O diffusion along the coincidence interface of Ru(0001) with O-terminated α-quartz SiO2(0001), matched at 13:4 surface cells, rotated by 13.9°, SiO2 strained by -0.9% and -0.9% by PBEsol (remark: the same calculation in r2SCAN missed its lab check; an idealized interface; some host atoms leave their sites in the lowest form; may depend on the cell's width) → migration barrier of the interstitial O (along [2-1-10]) 2.20 eV, migration barrier of the interstitial O (along [01-10]) 2.20 eV
the reaction CF3CCHC(CF2)O* → CF2CCHC(CF2)O* + F* on Al/Cu-terminated θ-CuAl2(101) by rev-vdW-DF2 (remark: not checked against measurements) → reaction energy (each species adsorbed separately) -1.23 eV
amorphous GaZnO_x (Ga/Zn = 5/1), Ga atom (bonded to 4 O and 1 H; to 5 O without the defect; 1.77 Å from the defect) at an O vacancy holding one H (charge +1; as H on metal; the missing O was bonded to 3 Ga; nearest metals Ga at 1.9 Å, Ga at 2.0 Å, Ga at 2.3 Å, Ga at 3.4 Å and Ga at 3.4 Å) by HSE06 on r2SCAN geometries (remark: such values missed their lab check; a learned potential made the glass) → quadrupole coupling C_Q of ⁷¹Ga 7.5 MHz
second transition-state structure of Si-N bond rupture in aqueous Si(NH₂)(OH)₂-NH₂ (Si₃N₄ cluster) by HF with added H₃PO₄, 3 further explicit waters, etchant at 1 mol/L, its parts already together, associative path; at this point: Si-F forms and 2 H transfers by B3LYP-D4/C-PCM → Si-N distance (bond to the leaving group) 1.937 Å, magnitude of the imaginary frequency 160 cm-1, Si-F distance (forming bond) 2.411 Å, angle between the forming bond and the bond to the leaving group 82 degrees
reaction in which HF cleaves the Hf–N bond of Hf(OH)₃-NHHf(OH)₃, a model fragment of an oxidised hafnium nitride surface, in an aqueous medium, 3 extra explicit H2O, [etchant] = 1 M, incoming ligand coordinates to the metal first by LC-ωPBE-D3(BJ)/SMD//B3LYP-D4 (remark: this method missed its lab check; includes the metal's uptake of water; the metal may hold too few waters; forms with a further bridge, which can be much lower, were left out) → Gibbs energy of the intermediate relative to the separated reactants (with the bond whole and a new group other than water on the metal, 25 °C) -221.7 kJ/mol
SiH₂I₂* on Si-terminated CoSi₂(111) precovered by CH₂CHCH₂* at 6.3 nm⁻², lateral cell area: 1.12 nm² by RPBE//rev-vdW-DF2 (remark: the same calculation in rev-vdW-DF2 missed its lab check on clean surfaces; the surface itself rearranges; the search may have missed a lower arrangement of the layer) → adsorption energy (negative if bound) 0.35 eV, change in adsorption energy from the clean surface (positive if weaker) 0.11 eV
amorphous InGaO_x (In/Ga = 1/2), O atom (of a hydroxyl; neighbours Ga at 2.01 Å (which has 5 O), In at 2.20 Å (6 O); H at 0.973 Å; 0.97 Å from the defect) at interstitial H (charge -1; as a hydroxyl; nearest metals Ga at 2.4 Å, Ga at 2.6 Å, In at 2.7 Å, Ga at 2.9 Å and In at 2.9 Å) by HSE06 on r2SCAN geometries (remark: such values missed their lab check; a learned potential made the glass; metals trap two of the electrons, and in HSE06 such forms are almost never as stable as charge +1; includes a lasting rearrangement of the glass) → quadrupole coupling C_Q of ¹⁷O -6.66 MHz, field-gradient asymmetry η 0.30
SiGe (F-43m) with Zn on 6.25% of the Ge sites (1.5×10²¹ cm⁻³), ordered alloy, periodic array of neutral dopants, at the undoped r2SCAN lattice, no spin-orbit coupling by HSE06 on r2SCAN geometries (remark: not checked against measurements) → shift of the valence band edge on doping (aligned at the host's cores) 0.415 eV, spectral weight kept by the valence band edge 86 %, share of the valence band edge on Zn 7.8 %, shift of the conduction band edge on doping (aligned at the host's cores) 0.142 eV, spectral weight kept by the conduction band edge 97 %, share of the conduction band edge on Zn 2.1 %
TaN (P-62m, hexagonal), Pd substituting for Ta, lowest-energy inequivalent site, rich limits bounded by the elemental phases or spontaneous vacancy formation, competing compounds not considered by PBEsol on r2SCAN geometries (remark: not checked against measurements; may not be converged with the cell's size) → solution energy (Ta-rich, Pd from bulk Pd) 3.63 eV, solution energy (N-rich, Pd from bulk Pd) 0.94 eV
amorphous InGaZnO4, Zn atom (bonded to 4 O and 1 H; to 5 O without the defect; 1.75 Å from the defect) at an O vacancy with one H 2.6 Å away (charge -1; as H on metal; the missing O was bonded to 1 In, 1 Ga and 1 Zn; the metals nearest to the vacant site are In at 1.5 Å, Ga at 1.6 Å, Ga at 2.6 Å, Ga at 3.5 Å and Ga at 3.6 Å) by r2SCAN (remark: such values missed their lab check; a learned potential made the glass; the structure isn't a minimum in HSE06; metals trap two of the electrons, and in HSE06 such forms are almost never as stable as charge +1) → quadrupole coupling C_Q of ⁶⁷Zn 7.3 MHz, field-gradient asymmetry η 0.58
outward diffusive transport of H at the mixed Al–Ru termination of RuAl(110), H coverage 10.5 nm⁻² (8 per cell), least strongly bound atom, lowest-energy site at depth 2.15–4.3 Å → lowest-energy subsurface site at depth ≤ 2.15 Å, others stay on the surface by RPBE on rescaled rev-vdW-DF2 geometries (remark: not checked against measurements) → overall barrier (without zero-point energy) 0.20 eV
Ni2Al3 (P-3m1), Ge on Al's site, the lowest of the inequivalent sites by PBEsol on r2SCAN geometries (remark: not checked against measurements) → solution energy (against bulk Ge and bulk Al) 0.28 eV
amorphous In-Ga-Zn-O (In:Ga:Zn = 2:1:1), O atom (bonded to 3 In and 1 Ga; 3.38 Å from the defect) at an O vacancy holding one H (charge -1; as H on metal; the missing O was bonded to 3 In and 1 Zn; nearest metals Zn at 1.7 Å, In at 1.9 Å, In at 2.0 Å, In at 2.4 Å and Ga at 3.7 Å) by r2SCAN (remark: not checked against measurements; a learned potential made the glass; it may ionize in a larger cell; metals trap two of the electrons, and in HSE06 such forms are almost never as stable as charge +1; without the cell's charged background, about 0.2 eV higher per unit of positive charge; with the core hole its sign may differ) → initial-state O 1s binding-energy shift (relative to its element's mean in the defect-free film) 0.11 eV, initial-state O 1s binding-energy shift (relative to the same atom without the defect) -0.11 eV
clean Ti(0001), N atom (in C2H6N; bonded to 2 C, and to 2 Ti of the surface) of reacted SiMe2(NMe2)2 (split into C4H10NSi (on Ti), 2 × H (on Ti) and C2H6N (on Ti)), adsorbed at an areal density of 0.84/nm² by PBEsol ΔSCF on r2SCAN+rVV10 geometries (remark: its lab check passed, but had no case like this; other products may be lower) → core-level N 1s binding energy (from the Fermi level, calibrated to one measured line) 398.73 eV
W (Pm-3n, cubic), Br at a vacancy trap site, energetically most favorable W site, Br adjacent to 10 W by r2SCAN → Bader charge of Br -0.69 e, Bader volume of Br 16.4 Å³
B-Nb2O5 (C2/c), As on Nb's site by DD-RSH-CAM (remark: the carriers may be the host's own; a charge may not be stable; a further charge may be stable) → highest stable charge 2 e
Ta₂N (P-3m1, trigonal), freestanding (01-11) thin film (t = 0.7 nm), 9-atomic-layer slab, Ta-terminated on both sides, unrelaxed spacing of 0.18 Å to the subsurface N layer by PBEsol on rescaled r2SCAN geometries (remark: this method missed its lab check on elements' work functions) → work function 3.89 eV
single W adatom on the Ta(110) surface alloy with 25 at.% Pd in the outermost layer by transition-state theory on r2SCAN+rVV10 (remark: not checked against measurements; the added element's arrangement is assumed) → rate per path of hopping in the easiest direction (25 °C) 1.2e-11 s⁻¹, rate per path of hopping in the easiest direction (100 °C) 6.2e-07 s⁻¹, rate per path of hopping in the easiest direction (250 °C) 0.15 s⁻¹, rate per path of hopping in the easiest direction (400 °C) 150 s⁻¹
β-Si₃N₄(0001) surface with 6.0 NH₂/nm² and 6.0 NH/nm², reaction Al-N-H* + SiH2Cl2 → Al-N-SiH2Cl* + HCl (next cycle's ligand exchange; following N-H* + AlMe3 → N-AlMe2* + CH4 and then N-AlMe2* + NH3 → N-AlMe(NH2)* + CH4 and then N-AlMe(NH2)* + NH3 → N-Al(NH2)2* + CH4; the grafted Al is bonded to one N and two NH2 of the surface), lateral cell size 1.50 nm² by r2SCAN+rVV10 (remark: charges from the smooth valence density) → Bader charge of the reacting H atom at the transition state 0.55 e, Bader charge of the reacting Si atom at the transition state 2.78 e, Bader charge of the reacting Cl atom at the transition state -0.77 e
(Zn, Ti)-codoped w-AlN with Zn on 8.33% and Ti on 8.33% of cation sites, (0001) thin film under 0% biaxial strain, one quasirandom Al₄₀Zn₄Ti₄N₄₈ supercell by r2SCAN+rVV10 → mean Bader charge of Ti 2.04 e
CoH(PF₃)₄(g) + (4/3) O₃(g) = Co(s) + 4 POF₃(g) + (1/2) H₂(g) by ωB97M(2) with measured sublimation enthalpies (remark: the same calculation in ωB97M-V missed its lab check) → reaction enthalpy at 298 K -10.23 eV
reaction Cu(hfac)2(g) + [AlCl3]2(g) + 21/2 H2(g) → CuAl(s) + Al(hfac)Cl2(g) + CH3CCH(g) + C2H4(g) + 4 HCl(g) + 2 H2O(g) + 6 HF(g), hfac: hexafluoroacetylacetonate by RPBE//rev-vdW-DF2 (remark: this method missed its lab check, putting depositions too far uphill) → electronic reaction energy -2.28 eV, reaction free energy with each gas at 1 bar (200 °C) -4.13 eV, reaction free energy with each gas at 1 bar (300 °C) -4.74 eV, reaction free energy with each gas at 1 bar (400 °C) -5.32 eV
GaN (P6₃mc, hexagonal), Mg interstitial at a threading edge dislocation, Burgers vector 1/3⟨11-20⟩, line along [0001], glide plane (1-100), core structure: 8 ring, one defect per 10.4 Å of line by dielectric-dependent r2SCAN hybrid on r2SCAN geometries (remark: the same calculation in r2SCAN missed its lab check in Si; the clean core has a lower form, which was corrected for; the core shifts or is rebuilt, so it depends on the defects' spacing) → binding energy to the dislocation (positive if they attract, Fermi level at mid-gap, charge +1 at the core and +2 in the bulk) 3.99 eV
tetragonal SrTiO₃, vanadium substituting for Ti, charge -1, spin 1, about C1 symmetry, nucleus: V with 6 O at 1.96 to 2.03 Å, part of the defect and with the most spin by PBEsol on HSE06 geometries (remark: transition-metal guests' couplings missed their lab check; some of the distortion may be the host's own; the orbital term is left out, and may be large) → isotropic ⁵¹V hyperfine coupling a -86.5 MHz, axial ⁵¹V hyperfine coupling b (A∥ = a + 2b) 36.3 MHz